{"formula": "BN", "sg": "F-43m", "case": "vacancy of N next to interstitial H, charge +1, spin 1/2, about C3v symmetry, nucleus: B with 1 H at 1.22 Å and 3 N at 1.54 Å, 1.22 Å from the atom with the most spin", "xc": "r2SCAN on HSE06 geometries", "remark": "in a test radical the isotropic part was over 25% off the all-electron value", "a_iso(¹¹B) [MHz]": 157, "axial part b of the boron-11 hyperfine tensor (where A∥ = a + 2b) [MHz]": 20.2}